Calculated properties

CsSrSbBr₆ (P312, no. 149) by r²SCAN -> volume 44 Å³ per atom
copper manganese sulfide CuMn₅S₈ (I4̄m2, no. 119), germanium-on-manganese substitution (GeMn) (4-fold site), 1 of 10 replaced by HSE (remark: doubtful: it includes the strain energy of another functional's geometry) -> substitution energy 3.4 eV
Co-Pd-Ni compound CoPd₃Ni₄ (I4/mmm, no. 139) by EAM (force field) -> volume 13 Å³ per atom
ZnGeO3 (Pnma) by DD-r2SCANH -> calculated widest gap near the Fermi level 5.030 eV, calculated gap between filled and empty levels 5.030 eV
Ta-Nb compound Ta₂Nb₇ (C2/m, no. 12) by GGA-PBEsol -> bulk modulus 188 GPa
hcp elemental silver, substitutional lithium atom (LiAg), Li doping level: 6.25% by LDA -> density of states within about 0.4 eV of the Fermi level 0.291 states/eV per atom
hafnium titanium vanadium nitride HfTi₃VN₅ (Cm, no. 8), neutral hydrogen at an interstitial site (Hᵢ), calculated in a cell of 30 atoms by mBEEF -> density of states within about 0.4 eV of the Fermi level 0.381 states/eV per atom
Ba-Sr-Mg-In compound Ba₄Sr₈Mg₃In (I4mm, no. 107) by GGA-PBEsol -> transverse speed of sound in a polycrystal 1.662 km/s, elastic Debye temperature 154.1 K
Rh-Zn-In compound Rh₂ZnIn₅ (P4₂/m, no. 84) by PET-OMAD-S (machine-learned potential) -> lowest optical phonon at the zone centre (negative if imaginary) 42.15 cm⁻¹
L12 CoPt₃, titanium-on-cobalt substitution (TiCo), 1 of 8 replaced by MACE-MPA-0 (machine-learned potential) -> substitution energy -3.2 eV
Rh-Sn compound RhSn₂ (I4/mcm, no. 140), zirconium-on-rhodium substitution (ZrRh), 1 of 8 replaced by GGA-PBEsol (remark: doubtful) -> substitution energy 0.6 eV
titanium telluride Ti₃Te (Pm3̄m, no. 221), (111) slab, d_slab = 9.4 Å by LDA (remark: doubtful: it includes the strain energy of another functional's geometry) -> surface energy 1.5 J/m²
AgZnCdAlS4 (I-4) by GGA-PBEsol -> mean electron mass 0.18 electron masses
Au-Ag-In compound AuAgIn (I4mm, no. 107), (110) slab, d_slab = 7.6 Å by MACE-MPA-0 (machine-learned potential) -> surface energy 0.4 J/m²
chromium gallium carbide MAX phase (P6₃/mmc, no. 194), calcium-on-chromium substitution (CaCr), 1 of 16 replaced by r²SCAN (remark: doubtful) -> lattice constant a 2.931 Å, lattice constant c 12.75 Å, mean distance from the doped site to its 3 nearest neighbours 2.314 Å, change in volume per atom 9.017 %
HfZr3N2 (Cmmm) by BEEF-vdW -> density of states within about 0.4 eV of the Fermi level 0.497 states/eV per atom
Pb₂As₃O₆Br (P2₁/m, no. 11), sulfur-on-bromine substitution (SBr), 1 of 4 replaced by GGA-PBEsol -> substitution energy 2.7 eV
magnesium tin oxide MgSnO₂ (Ama2, no. 40), (010) slab, d_slab = 9.3 Å by r2SCAN+rVV10 -> ionization potential 4.5 eV
Yb-Au-Sn compound Yb₂Au₃Sn₂ (C2/m, no. 12), neutral tin vacancy (VSn) (13-fold site), calculated in a cell of 42 atoms by GGA-PBEsol (remark: doubtful: the average over energy may be far from the value at the Fermi level itself, and can even change the other way) -> density of states within about 0.4 eV of the Fermi level 4.069 states/eV per atom
Rb₆Ag₃Cr₃Se₂Cl₁₆ (P1, no. 1), distant pair by r²SCAN (remark: doubtful) -> net spin moment of the cell 7 μB, largest spin moment on one atom 2.860 μB, interaction energy of the pair (negative for attraction) -0.096 eV
Bi2Te3-type diindium tritelluride by HISS -> density of states within about 0.4 eV of the Fermi level 0.190 states/eV per atom
PbCd₅S₂Se₄ (Cm, no. 8), neutral hydrogen at an interstitial site (Hᵢ), calculated in a cell of 36 atoms by r²SCAN -> largest shift of a host atom 0.464 Å
barium silver hafnium selenide BaAg₂HfSe₄ (I222, no. 23) by PET-MAD-S 1.6 (machine-learned potential) -> bulk modulus 35 GPa
InGaZnO₄ (IGZO) (Cm, no. 8) by GGA-PBEsol -> volume 12 Å³ per atom